First-principles data

| Crystal | Symmetry | System | Functional | Remark | Result |
|---|---|---|---|---|---|
| α-quartz SiO2 | P3221 | interstitial C, charge -1, spin 1/2, about C1 symmetry, nucleus: O with 2 Si at 1.61 to 1.63 Å, 2.87 Å from the atom with the most spin, the higher in isotropic coupling's size of 2 such | DD-PBE0 on HSE06 geometries | - | ¹⁷O isotropic hyperfine coupling constant -6.26 MHz; anisotropic part b of the ¹⁷O hyperfine interaction (A∥ = a_iso + 2b) -3.10 MHz; nuclear quadrupole coupling constant of ¹⁷O -5.13 MHz; spin density integrated over the atom's Voronoi cell 0.019 electrons |
| corundum (Al2O3) | - | La replacing Al, charge +2, spin 1, about C1 symmetry, nucleus: O with 3 Al at 1.88 to 2.00 Å and 1 O at 2.12 Å, with the most spin, mean of 2 alike | HSE06 | - | ¹⁷O isotropic hyperfine coupling constant -28.5 MHz; anisotropic part b of the ¹⁷O hyperfine interaction (A∥ = a_iso + 2b) -45.0 MHz; nuclear quadrupole coupling constant of ¹⁷O -9.16 MHz; η 0.35; spin density integrated over the atom's Voronoi cell 0.549 electrons; s-orbital spin population in the atom's PAW sphere 0.011 electrons |
| monoclinic HfO2 | - | As replacing O, charge +2, spin 1/2, on the O site with 3 Hf at a mean 2.08 Å, about C1 symmetry, nucleus: O with 3 Hf at 2.09 to 2.21 Å and 1 As at 2.25 Å, 2.25 Å from the atom with the most spin | PBEsol on HSE06 geometries | this charge is never the stable one | ¹⁷O isotropic hyperfine coupling constant -17.3 MHz; anisotropic part b of the ¹⁷O hyperfine interaction (A∥ = a_iso + 2b) -8.66 MHz; nuclear quadrupole coupling constant of ¹⁷O 2.10 MHz; spin density integrated over the atom's Voronoi cell 0.059 electrons |
| anatase TiO2 | I4_1/amd | Ti vacancy defect, charge 0, spin 1, about C1 symmetry, nucleus: O with 1 O at 1.21 Å, part of the defect and with the most spin | HSE06 | the state is in doubt | ¹⁷O isotropic hyperfine coupling constant -38.9 MHz; anisotropic part b of the ¹⁷O hyperfine interaction (A∥ = a_iso + 2b) 48.2 MHz; nuclear quadrupole coupling constant of ¹⁷O -8.54 MHz; η 0.11; spin density integrated over the atom's Voronoi cell 1.022 electrons; s-orbital spin population in the atom's PAW sphere 0.015 electrons |
| InGaZnO4 | P2/m | interstitial F, Ga and Zn ordered in rows, charge +2, spin 3/2, about Cs symmetry, nucleus: O with 1 Ga at 1.90 Å and 2 Zn at 1.98 to 2.02 Å, 6.61 Å from the atom with the most spin, mean of 2 alike | PBEsol on HSE06 geometries | - | ¹⁷O isotropic hyperfine coupling constant -10.8 MHz; anisotropic part b of the ¹⁷O hyperfine interaction (A∥ = a_iso + 2b) -14.7 MHz; nuclear quadrupole coupling constant of ¹⁷O -3.78 MHz; spin density integrated over the atom's Voronoi cell 0.281 electrons |
| wurtzite ZnO | P6_3mc | N replacing O complexed with Cu replacing Zn, charge 0, spin 1, about C1 symmetry, nucleus: O with 4 Zn at 1.96 to 1.99 Å, 3.72 Å from the atom with the most spin | DD-PBE0 on HSE06 geometries | - | ¹⁷O isotropic hyperfine coupling constant -2.82 MHz; anisotropic part b of the ¹⁷O hyperfine interaction (A∥ = a_iso + 2b) -2.64 MHz; nuclear quadrupole coupling constant of ¹⁷O -0.63 MHz; spin density integrated over the atom's Voronoi cell 0.027 electrons |
| baddeleyite (ZrO2) | - | As replacing O, charge +2, spin 1/2, on the O site with 3 Zr at a mean 2.09 Å, about C1 symmetry, nucleus: O with 1 As at 1.90 Å and 3 Zr at 2.21 to 2.24 Å, 1.9 Å from the atom with the most spin | r2SCAN on HSE06 geometries | this charge is never the stable one; in a test radical the isotropic part was over 25% off the all-electron value | ¹⁷O isotropic hyperfine coupling constant -23.6 MHz; anisotropic part b of the ¹⁷O hyperfine interaction (A∥ = a_iso + 2b) -10.2 MHz |
| HfSiO4 | I4_1/amd | Si-on-Hf antisite defect, charge +1, spin 1/2, about C1 symmetry, nucleus: O with 1 Si at 1.63 Å and 2 Hf at 2.13 to 2.24 Å, 2.65 Å from the atom with the most spin | r2SCAN on HSE06 geometries | a lower, rearranged state exists; in a test radical the isotropic part was over 25% off the all-electron value | ¹⁷O isotropic hyperfine coupling constant -6.28 MHz; anisotropic part b of the ¹⁷O hyperfine interaction (A∥ = a_iso + 2b) -7.64 MHz |
| bixbyite In2O3 | Ia-3 | Mg on In's site next to a vacancy of In, charge -1, spin 1/2, on the In site with 6 O at a mean 2.18 Å and the In site with 6 O at a mean 2.19 Å, about C1 symmetry, nucleus: O with 1 O at 1.31 Å and 2 In at 2.42 to 2.49 Å, 1.31 Å from the atom with the most spin | DD-PBE0 on HSE06 geometries | - | ¹⁷O isotropic hyperfine coupling constant -44.1 MHz; anisotropic part b of the ¹⁷O hyperfine interaction (A∥ = a_iso + 2b) -78.3 MHz; nuclear quadrupole coupling constant of ¹⁷O -13.9 MHz; spin density integrated over the atom's Voronoi cell 0.445 electrons |
| monoclinic Ga2O3 | - | native O interstitial complexed with Si replacing Ga, charge 0, spin 1/2, on the Ga site with 4 O at a mean 1.84 Å, about C1 symmetry, nucleus: O with 3 Ga at 1.84 to 1.93 Å, 2.18 Å from the atom with the most spin | HSE06 | this charge is never the stable one | ¹⁷O isotropic hyperfine coupling constant -36.4 MHz; anisotropic part b of the ¹⁷O hyperfine interaction (A∥ = a_iso + 2b) -19.7 MHz; nuclear quadrupole coupling constant of ¹⁷O 4.87 MHz; η 0.26; spin density integrated over the atom's Voronoi cell 0.107 electrons; s-orbital spin population in the atom's PAW sphere 0.005 electrons |